Computed values

r2SCAN+rVV10 with HSE06 band edges predicts that F-43m InSb(110) on R-3m NaScO2(10-14) has a VBM of InSb relative to NaScO2 of 2.62 eV and a CBM of InSb relative to NaScO2 of -3.08 eV.
r2SCAN+rVV10 with HSE06 band edges gives a B4C(010) (Cm)/CdO(100) (Fm-3m) heterostructure a VBM of B4C relative to CdO of 0.57 eV and a CBM of B4C relative to CdO of 3.48 eV.
r2SCAN+rVV10 with HSE06 band edges gives Fm-3m SrSe(100) on R-3m ScAlCO(01-12) a VBM of SrSe relative to ScAlCO of -1.85 eV and a CBM of SrSe relative to ScAlCO of -0.07 eV.
r2SCAN+rVV10 with HSE06 band edges predicts that a Mg2Ge(111) (Fm-3m)/BaO(100) (Fm-3m) heterostructure has a VBM of Mg2Ge relative to BaO of 3.06 eV and a CBM of Mg2Ge relative to BaO of 0.26 eV.
r2SCAN+rVV10 predicts that a SnTe(110) (Fm-3m)/CdTe(110) (F-43m) heterostructure (remark: this method missed its lab check) has a VBM of SnTe relative to CdTe of 0.71 eV and a CBM of SnTe relative to CdTe of -0.07 eV.
r2SCAN+rVV10 with HSE06 band edges predicts that F-43m AlSb(110) on I-42d CdSnAs2(110), fit 4 (remark: this method missed its lab check) has a VBM of AlSb relative to CdSnAs2 of 0.12 eV and a CBM of AlSb relative to CdSnAs2 of 1.48 eV.
r2SCAN+rVV10 with HSE06 band edges gives a ZnS(100) (F-43m)/In2S3(001) (I41/amd) heterostructure a VBM of ZnS relative to In2S3 of 0.38 eV and a CBM of ZnS relative to In2S3 of 1.85 eV.
r2SCAN+rVV10 with HSE06 band edges gives a ZnSnSb2(110) (I-42d)/CdTe(110) (F-43m) heterostructure (remark: not checked against measurements) a VBM of ZnSnSb2 relative to CdTe of 0.76 eV and a CBM of ZnSnSb2 relative to CdTe of -0.17 eV.
r2SCAN+rVV10 with HSE06 band edges gives a PbTiO3(100) (P4mm)/As2S3(010) (P21/c) heterostructure a VBM of PbTiO3 relative to As2S3 of 0.57 eV and a CBM of PbTiO3 relative to As2S3 of 0.72 eV.
In the lab, the interface of InAs with AlSb shows a valence band offset of 0.11 eV (AlSb's edge is the higher, 300 K). HSE06 predicts that an AlSb(100) (F-43m)/InAs(100) (F-43m) heterostructure, fit 3 has a VBM of AlSb relative to InAs of 0.24 eV.
r2SCAN+rVV10 with HSE06 band edges predicts that a Ta2O5(100) (C2/c)/BaSiN2(010) (Cmce) heterostructure has a VBM of Ta2O5 relative to BaSiN2 of -4.14 eV and a CBM of Ta2O5 relative to BaSiN2 of -3.59 eV.
r2SCAN+rVV10 with HSE06 band edges gives P63/mmc BN(0001) on Fd-3m C(111) a VBM of BN relative to C of 1.08 eV and a CBM of BN relative to C of 1.29 eV.
r2SCAN+rVV10 with HSE06 band edges predicts that a SnS2(0001) (P-3m1)/BaGeO3(001) (P212121) heterostructure has a VBM of SnS2 relative to BaGeO3 of -0.36 eV and a CBM of SnS2 relative to BaGeO3 of -3.58 eV.
r2SCAN+rVV10 with HSE06 band edges predicts that P-3m1 Hf2N2S(0001) on P42/nmc ZrO2(101) has a VBM of Hf2N2S relative to ZrO2 of 2.18 eV and a CBM of Hf2N2S relative to ZrO2 of -1.76 eV.
r2SCAN+rVV10 with HSE06 band edges gives F-43m BAs(110) on P213 OsSi(110) a VBM of BAs relative to OsSi of -0.71 eV and a CBM of BAs relative to OsSi of 0.25 eV.
r2SCAN+rVV10 with HSE06 band edges gives a MgB7(010) (Imma)/BaTiO3(11-20) (R3m) heterostructure a VBM of MgB7 relative to BaTiO3 of 2.67 eV and a CBM of MgB7 relative to BaTiO3 of 1.16 eV.
r2SCAN+rVV10 with HSE06 band edges gives I4/mmm Sm2O2Te(102) on P4/nmm NdSF(001) (remark: 4f levels left out) a VBM of Sm2O2Te relative to NdSF of 1.51 eV and a CBM of Sm2O2Te relative to NdSF of 1.48 eV.
r2SCAN+rVV10 with HSE06 band edges gives a MgTe2(100) (Pa-3)/SrIn2O4(001) (Pnma) heterostructure a VBM of MgTe2 relative to SrIn2O4 of 2.32 eV and a CBM of MgTe2 relative to SrIn2O4 of 0.57 eV.
r2SCAN+rVV10 with HSE06 band edges predicts that a SiGe(110) (F-43m)/CuScO2(11-20) (P63/mmc) heterostructure has a VBM of SiGe relative to CuScO2 of 1.96 eV and a CBM of SiGe relative to CuScO2 of -0.68 eV.
r2SCAN+rVV10 with HSE06 band edges predicts that a BaZnF4(010) (Cmc21)/AgAlSe2(101) (I-42d) heterostructure has a VBM of BaZnF4 relative to AgAlSe2 of -4.81 eV and a CBM of BaZnF4 relative to AgAlSe2 of 0.04 eV.
r2SCAN+rVV10 with HSE06 band edges gives a Rb2CaH4(001) (I4/mmm)/InSb(110) (F-43m) heterostructure a VBM of Rb2CaH4 relative to InSb of -0.66 eV and a CBM of Rb2CaH4 relative to InSb of 3.68 eV.
r2SCAN+rVV10 with HSE06 band edges gives a BaH2(100) (Pnma)/PbZrO3(100) (Pbam) heterostructure a VBM of BaH2 relative to PbZrO3 of 0.51 eV and a CBM of BaH2 relative to PbZrO3 of 0.86 eV.
r2SCAN+rVV10 with HSE06 band edges gives a MgAs4(101) (P41212)/BaSrTi2O6(110) (I4mm) [perovskite (100)] heterostructure a VBM of MgAs4 relative to BaSrTi2O6 of 2.62 eV and a CBM of MgAs4 relative to BaSrTi2O6 of 0.72 eV.
r2SCAN+rVV10 with HSE06 band edges predicts that an YPO4(110) (I41/amd)/CaPtF6(01-12) (R-3) heterostructure has a VBM of YPO4 relative to CaPtF6 of 0.08 eV and a CBM of YPO4 relative to CaPtF6 of 3.30 eV.